First-principles data

Calculations on MoO2Cl2 adsorbed on a full inhibitor layer of butanoic acid (bound by nPrCOOH + OH* → C4H7O2* + H2O; 4.5 per nm²) on amorphous Al<sub>2</sub>O<sub>3</sub> with 7.2×10¹⁴ OH/cm² (supercell area of 1.11 nm²) with r2SCAN+rVV10 (remark: one patch of a glass that a learned potential made; the slab has a lower form) yield a smallest separation between an Mo atom of the molecule and an H atom of an inhibitor of 3.24 Å, a vertical distance of the precursor's Mo above the undisturbed layer's highest heavy atom of -0.1 Å and a Bader charge of the adsorbate of -0.01 e.
Calculations on MoCl5 adsorbed on a full inhibitor layer of acetic acid (bound by AcOH → C2H3O2* + H*; 3.2 per nm²) on bare C54-TiSi<sub>2</sub>(001) slab (supercell area of 1.57 nm²) with r2SCAN+rVV10 (remark: the slab has a lower form) yield a smallest separation between an Mo atom of the molecule and an H atom of an inhibitor of 1.80 Å, a nearest-neighbour distance from the molecule's Cl to surface Ti of 2.40 Å, a vertical distance of the precursor's Mo above the undisturbed layer's highest heavy atom of -1.7 Å and a Bader charge of the adsorbate of -1.25 e.
With r2SCAN+rVV10, we obtain for MoO2Cl2 adsorbed on a full inhibitor layer of butylphosphonic acid (bound by BuPO3H2 → PC4H10O3* + ½ H2; 5.4 per nm²), less one molecule per cell, on bare Cu(111) (1.48 nm² cell) (remark: the reference layer relaxed to a lower form) a smallest separation between an Mo atom of the molecule and an H atom of an inhibitor of 2.91 Å, a vertical distance of the precursor's Mo above the undisturbed layer's highest heavy atom of 1.2 Å and a Bader charge of the adsorbate of -0.28 e.
With r2SCAN+rVV10, we obtain for bis(cyclopentadienyl)dihydridomolybdenum adsorbed on a full inhibitor layer of acetylacetone (enol) (bound by Hacac + NH2* → C5H7O2* + NH3; 3.4 per nm²), less one molecule per cell, on amorphous Si<sub>3</sub>N<sub>4</sub> surface with 4.3 NH<sub>2</sub> nm⁻² and 4.3 NH nm⁻² (supercell area of 1.16 nm²) (remark: one patch of a glass that a learned potential made; the slab has a lower form) a smallest separation between an Mo atom of the molecule and an H atom of an inhibitor of 3.26 Å, a vertical distance of the precursor's Mo above the undisturbed layer's highest heavy atom of 1.7 Å and a Bader charge of the adsorbate of 0.02 e.
Calculations on MoO2Cl2 adsorbed on a full inhibitor layer of hexamethyldisilazane (bound by SiMe3(NHSiMe3) → SiC3H10N* + SiC3H9*; 1.3 per nm²) on bare Mo(110) slab (supercell area of 1.54 nm²) with r2SCAN+rVV10 (remark: the adsorbed precursor is ionized, so this holds only at about one per cell) yield a smallest separation between an Mo atom of the molecule and an H atom of an inhibitor of 3.11 Å, a vertical distance of the precursor's Mo above the undisturbed layer's highest heavy atom of 1.7 Å and a Bader charge of the adsorbate of -0.43 e.
With r2SCAN+rVV10, we obtain for MoCl5 adsorbed on a full inhibitor layer of methanethiol (bound by MeSH → CH3S* + ½ H2; 6.2 per nm²) on clean TiN(100) surface (supercell area of 1.78 nm²) (remark: it binds more strongly between the inhibitors; its electronic state is in doubt; the adsorbed precursor is ionized, so this holds only at about one per cell) a smallest separation between an Mo atom of the molecule and an H atom of an inhibitor of 2.84 Å, a vertical distance of the precursor's Mo above the undisturbed layer's highest heavy atom of 2.3 Å and a Bader charge of the adsorbate of -0.78 e.